compound & symmetry & case & functional & result \\
\hline
copper (Cu) & #225 & ordered alloy with Nb substituting for 1 of 16 Cu atoms, Cu$_{15}$Nb, no net charge, symmetry Im-3m, stretched along [110], other stresses zero & RPBE & true stress at 10% elongation 2.75 GPa \\
hexagonal carborundum (SiC) & #186 & B4 structure, tensile axis ∥ [10$\bar{1}$0], uniaxial stress state & RPBE & true stress at 15% elongation 48.0 GPa; true stress at 17.5% elongation 49.3 GPa; true stress at 18.8% elongation 49.0 GPa; true stress at 20% elongation 47.2 GPa \\